compound, space group, theory, result
La4N5Sr, Immm, r²SCAN, states at the Fermi level 0.61 per eV per atom
Ba3Bi3Ca2, P6_3/mcm, r2SCAN+rVV10, volume 38.9 Å³/atom
Mg2Pd2In, P4/mbm, r²SCAN, plasma frequency 6.39 eV; rms Fermi velocity 8.77 ×10⁵ m/s; resistivity times mean free path 11.4 ×10⁻¹⁶ Ω m²; lowest plasma frequency 6.13 eV; highest plasma frequency 6.51 eV; resistivity times mean free path along best axis 11.2 ×10⁻¹⁶ Ω m²
BaInZn2, R3m, r²SCAN, quadrupole coupling size (In) 28.8 MHz; highest NQR line (In) 4.81 MHz
In4PdRh2, I4/mmm, r²SCAN, field gradient Vzz (Rh) 2.31 ×10²¹ V/m²; field gradient's asymmetry (Rh) 0.30; field gradient Vzz (Pd) 5.00 ×10²¹ V/m²; field gradient's asymmetry (Pd) 0.00; quadrupole coupling size (Pd) 79.7 MHz; highest NQR line (Pd) 23.9 MHz
AsLuPt, P6_3/mmc, r²SCAN, interband ε2 (0.5 eV) 10; interband ε2 (0.75 eV) 34; interband ε2 (1 eV) 28; interband ε2 (1.25 eV) 18; interband ε2 (1.5 eV) 19; interband ε2 (2 eV) 15
Mg2Ni2AuZn5, P4/mbm, r²SCAN, unscreened plasma energy of free electrons 5.57 eV; least unscreened plasma energy over polarisations 5.18 eV; lowest plasmon 13.10 eV; plasmonic quality −ε1/ε2 at 633 nm 0.70; sunlight absorbed by an opaque piece 29 %; daylight through a 10 nm film 25 %
C22H14Br2N2, Pnc2, r2SCAN + SOC, valence spin splitting 0.00 meV; conduction spin splitting 0.00 meV